[r2SCAN+rVV10] otherwise hydrogen-terminated Si(111) surface, reaction SiH3CH3(g) → SiH2CH3* + H* (dissociative adsorption) at two neighbouring top atoms (bare Si and bare Si), 1.15 nm² supercell: new Si-Si bond length in the product = 2.35 Å, length of the newly formed H-Si bond in the product = 1.49 Å